First-principles data

B2GP-PLYP-D3(BJ)//ωB97X-D3(BJ) gives the gas-phase dissociative ionization e⁻ + Co(C2Me2)(CO)2(NO) → Co(CO)2(NO)⁺ + MeC≡CMe + 2 e⁻ (C2Me2: 2-butyne) (remark: not checked against measurements) a reaction threshold energy from thermochemistry at 0 K of 8.44 eV.
PBEsol on HSE06 geometries gives Mg on Ga's site next to P on N's site in wurtzite GaN (space group P63mc) (charge 0, spin 1/2, about C3v symmetry, nucleus: Ga with 3 N at 1.92 to 1.95 Å and 1 P at 2.23 Å, 2.23 Å from the atom with the most spin, mean of 3 alike) a net spin within the atom's Voronoi cell of 0.011 electrons.